Calculated properties

O interstitial at the Σ5 (210)/[001] symmetric tilt GB in NiSi2 (fluorite structure), one solute atom per 1.30 nm²
functional: RPBE
remark: not checked against measurements
segregation energy from an interstitial site in bulk NiSi2 (negative if bound) (most stable site): -1.78 eV